DFT results

Calculations on BiGeSb3Te7 (space group P3m1, No. 156) with rVV10 yield a lattice parameter a of 4.398 Å and a cell parameter along the c axis of 24.02 Å.
Calculations on Cs2Na2STe (space group P4mm, No. 99) with DFT (PBE) yield a lattice parameter a of 5.082 Å and a cell parameter along the c axis of 8.388 Å.
With DFT (PBE), we obtain for an O_N center in MoNTa (space group P4/nmm, No. 129) (1/8 substitution) a lattice parameter a of 3.096 Å, a cell parameter along the c axis of 7.829 Å, an average nearest-neighbor distance at the 6-coordinate dopant site of 2.272 Å and a volume change per atom of 0.288 %.
Calculations on a Zn_In center (site 2 of 4) in Ga4In4SSe7 (space group P3m1, No. 156) (dopant: Zn, 8.33%) with PBE+D3(BJ) yield a lattice parameter a of 3.873 Å, a cell parameter along the c axis of 32.15 Å, an average nearest-neighbor distance at the 4-coordinate dopant site of 2.448 Å and a volume change per atom of -1.239 %.
Calculations on a Si_Ga center (site 3 of 3) in AlGa5P6 (space group Cm, No. 8) (dopant: Si, 20%) with DFT (PBEsol) yield a lattice parameter a of 6.654 Å, a lattice parameter b of 11.50 Å, a cell parameter along the c axis of 6.574 Å, an average nearest-neighbor distance at the 4-coordinate dopant site of 2.276 Å and a volume change per atom of -1.648 %.
Calculations on a Cl_Se center in Mg4Se3Te (space group P-43m, No. 215) (1/12 substitution) with DFT (PBEsol) yield a lattice parameter a of 6.063 Å, an average nearest-neighbor distance at the 4-coordinate dopant site of 2.647 Å and a volume change per atom of 0.116 %.
With PBE+D3(BJ), we obtain for 4H-stannic sulfide (space group P6_3mc, No. 186) a lattice parameter a of 3.668 Å, a cell parameter along the c axis of 11.65 Å, a volumetric mass density of 4.470 g/cm^3, an average nearest-neighbor distance ⟨d_NN⟩ of 2.583 Å and an avg. interlayer spacing of 5.827 Å. Measurements on it find a = 3.65, c = 11.8 Å (berndtite-4H). Measurements on SnS2 (P-3m1) find a density of 4.5 g/cm³ (288 to 298 K).
With DFT (PBEsol), we obtain for a sheet of Sb4AsTe4Br a lattice parameter a of 4.171 Å, a lattice parameter b of 7.221 Å and a separation of the outermost nuclei along the surface normal of 7.451 Å.